DFT results

According to r²SCAN, LaMgNiGa$_2$ [Imm2, no. 44] has a permittivity at 633 nm (ε1) of -1.0 and a permittivity at 633 nm (ε2) of 18.